{"compound": "single gas-phase pair of neutral Sr and W atoms", "system": "lowest-lying state found, unrestricted orbitals", "method": "scalar-relativistic r2SCAN", "S² expectation value at an internuclear distance of 0.8 Å": 0.00, "S² expectation value at an internuclear distance of 0.9 Å": 0.00, "S² expectation value at an internuclear distance of 1 Å": 2.01, "S² expectation value at an internuclear distance of 1.1 Å": 2.01, "S² expectation value at an internuclear distance of 1.2 Å": 2.01, "S² expectation value at an internuclear distance of 1.3 Å": 2.01}
{"compound": "an isolated pair of neutral Si and Sr atoms", "system": "lowest electronic state found, spin-unrestricted", "method": "scalar-relativistic r2SCAN", "S² expectation value at an internuclear distance of 0.2 Å": 2.00, "S² expectation value at an internuclear distance of 0.25 Å": 2.01, "S² expectation value at an internuclear distance of 0.3 Å": 2.01, "S² expectation value at an internuclear distance of 0.35 Å": 2.00, "S² expectation value at an internuclear distance of 0.4 Å": 2.00, "S² expectation value at an internuclear distance of 0.45 Å": 2.00}
{"compound": "single gas-phase pair of neutral Mg and Xe atoms", "system": "lowest-lying state found, unrestricted orbitals", "method": "scalar-relativistic r2SCAN", "S² expectation value at an internuclear distance of 0.5 Å": 2.62, "S² expectation value at an internuclear distance of 0.6 Å": 0.00, "S² expectation value at an internuclear distance of 0.7 Å": 0.00, "S² expectation value at an internuclear distance of 0.8 Å": 0.00, "S² expectation value at an internuclear distance of 0.9 Å": 0.00, "S² expectation value at an internuclear distance of 1 Å": 0.00}
{"compound": "an isolated pair of neutral Ni and Cd atoms", "system": "lowest electronic state found, spin-unrestricted", "method": "scalar-relativistic r2SCAN", "S² expectation value at an internuclear distance of 0.3 Å": 1.00, "S² expectation value at an internuclear distance of 0.35 Å": 2.02, "S² expectation value at an internuclear distance of 0.4 Å": 2.03, "S² expectation value at an internuclear distance of 0.45 Å": 2.25, "S² expectation value at an internuclear distance of 0.5 Å": 0.00, "S² expectation value at an internuclear distance of 0.6 Å": 0.00}
{"compound": "single gas-phase pair of neutral Na and W atoms", "system": "lowest-lying state found, unrestricted orbitals", "method": "scalar-relativistic r2SCAN", "S² expectation value at an internuclear distance of 0.25 Å": 0.77, "S² expectation value at an internuclear distance of 0.3 Å": 3.75, "S² expectation value at an internuclear distance of 0.35 Å": 3.75, "S² expectation value at an internuclear distance of 0.4 Å": 3.75, "S² expectation value at an internuclear distance of 0.45 Å": 3.76, "S² expectation value at an internuclear distance of 0.5 Å": 3.76}
{"compound": "single gas-phase pair of neutral Be and Re atoms", "system": "lowest-lying state found, unrestricted orbitals", "method": "scalar-relativistic r2SCAN", "S² expectation value at an internuclear distance of 0.45 Å": 0.75, "S² expectation value at an internuclear distance of 0.5 Å": 0.75, "S² expectation value at an internuclear distance of 0.6 Å": 0.75, "S² expectation value at an internuclear distance of 0.7 Å": 0.75, "S² expectation value at an internuclear distance of 0.8 Å": 0.76, "S² expectation value at an internuclear distance of 0.9 Å": 0.76}
{"compound": "an isolated pair of neutral Ga and Nb atoms", "system": "lowest electronic state found, spin-unrestricted", "method": "scalar-relativistic r2SCAN", "S² expectation value at an internuclear distance of 0.7 Å": 2.01, "S² expectation value at an internuclear distance of 0.8 Å": 2.01, "S² expectation value at an internuclear distance of 0.9 Å": 2.01, "S² expectation value at an internuclear distance of 1 Å": 2.02, "S² expectation value at an internuclear distance of 1.1 Å": 2.02, "S² expectation value at an internuclear distance of 1.2 Å": 2.02}
{"compound": "single gas-phase pair of neutral Re and Pt atoms", "system": "lowest-lying state found, unrestricted orbitals", "method": "scalar-relativistic r2SCAN", "S² expectation value at an internuclear distance of 1.6 Å": 0.80, "S² expectation value at an internuclear distance of 1.8 Å": 8.79, "S² expectation value at an internuclear distance of 2 Å": 8.80, "S² expectation value at an internuclear distance of 2.2 Å": 8.80}